Computed values

1. thermally activated (plasma-free) ALD of MoSi2 on tetragonal MoSi2(112) with Si termination, exposures in the order MoCl4, SiHCl3, H2, doses: 10 Pa for 2 s then 100 Pa for 10 s then 100 Pa for 10 s, with 5 s purges: a mean-field microkinetic model on optB88-vdW//rev-vdW-DF2 (worse than guessing on published processes) (remark: this model missed its lab check; some by-products' volatility is assumed; no growth of MoSi2, with solid MoCl2 favoured; that may be false, as this functional puts deposition too far uphill) net Mo growth per cycle (100 °C) 0.00 atoms/nm², net Si growth per cycle (100 °C) 0.00 atoms/nm²